DFT results

PBEsol predicts that TlBiO3 [Pbcm] (lattice fixed to that of TlVO3) (remark: without LO-TO splitting) has a highest Γ-point phonon frequency of 533 cm⁻¹.